{"compound": "α-cristobalite SiO2(101) with 4.9 single silanols per nm²", "system": "band of the bend of OH bonded to Hf and Si (mixed with the Si-O stretch of OH bonded to Si; bend of OH bonded to Si; the higher in wavenumber of 2 such; 2 modes per cell) at the reacting site before the step Hf-O-H* + GaMe3 → Hf-O-GaMe2* + CH4 (earlier: HfCl4 binds at O-H and loses Cl as HCl, then H2O replaces the grafted group's Cl with OH, releasing HCl (three times)), 1.6 nm² cell", "method": "rev-vdW-DF2", "remark": "such values missed their lab check in r2SCAN+rVV10", "intensity-weighted mean harmonic frequency [1/cm]": 980}